Simulation summary

At the r²SCAN+rVV10 level, polar orthorhombic HfO2 (space group 29) with cation-site Mg at 3.12% and compensating O vacancies on 1.56% of the O sublattice ((111) film at +2% biaxial strain, one quasi-random Hf31MgO63 cell) shows a mean Z* of Mg of 2.26 e, a mean Z* of Hf of 5.16 e and a mean Z* of O of -2.58 e.

At the r²SCAN with semicore states level, an O atom (bonded to 2 In and 2 Zn at 1.99 to 2.18 Å) (the higher in coupling of 2 such) in a-InZnO (In:Zn = 1:3) (defect-free, quenched sample 3) (remark: such values missed their lab check; a learned potential made the glass) shows a ¹⁷O quadrupolar coupling constant C_Q of 1.54 MHz.

According to rev-vdW-DF2, O in place of one Cu atom 2.5 Å below the Cu(110) surface (O relaxes off the site) has a z(O) − z(top atoms of clean surface) of -3.11 Å, an O displacement from the ideal lattice site of 0.87 Å, an O–Cu nearest-neighbour distance of 2.04 Å, a Bader effective charge of O of -0.97 e and a maximum host-atom displacement Δr_max of 0.12 Å.

At the PBE0-D3(BJ) on r²SCAN+rVV10 geometries level, the reaction Si-O + HF → Si-F + H-O of one molecule with one Si-O bond in amorphous-phase Zn2SiO4 (at one 1.65 Å bond picked as typical, with the attacked Si bonded to 4 O, and the leaving O to 1 Si and 2 Zn at angles of 117° and 134° to the bond) (remark: barely checked against measurements; a learned potential made the glass; other bonds change too; probably about 0.2 eV too low, to judge by coupled cluster on molecules; the search is unsure in glasses with a metal; the highest of 3 saddles) shows an E(TS) − E(free molecule) − E(empty glass) of 0.99 eV.

At the ωB97M-V with measured sublimation enthalpies and rev-vdW-DF2's formation energy of the solid level, the reaction Ru(CO)4(g) + 2 [Al(CH3)2Cl]2(g) → RuAl2(s) + 2 Al(CH3)Cl2(g) + 4 CO(g) + 6 CH3(g) (remark: this method missed its lab check) shows a ΔHr at 298 K of 11.73 eV.

According to LDA, antipolar Pbca-Hf0.5Zr0.5O2 with 6.25% of the host cations replaced by silicon (clamped to the polar phase's (001) plane at -1% biaxial strain, in its own lowest orientation, one quasi-random Hf15Zr15Si2O64 cell) (remark: not checked against measurements) has a calculated band gap (counting any defect levels) of 3.60 eV.

At the PBEsol on r²SCAN geometries level, an Cu atom occupying an Ni site in amorphous Ni60Nb40 (mean over sites) (remark: the same calculation in r2SCAN missed its lab check; a learned potential made the glass; only 2 sites gave a value; sites were chosen for an easy hop of the host's atom) shows a vacancy-mechanism activation energy referenced to Ni self-diffusion, ΔEm − Eb with Eb positive for attraction of -0.15 eV.

At the r2SCAN level, germanium (Ge) in Fd-3m, No. 227 (under a constant hydrostatic tension of 2 GPa, in shear on (111) along [11-2], other stresses relaxed, stress and strain counted from the hydrostatic state) (remark: not checked against measurements) shows an ideal shear strength τ_max (first peak of true stress vs. strain) of 6.35 GPa and a γ_eng at τ_peak of 31.5 %.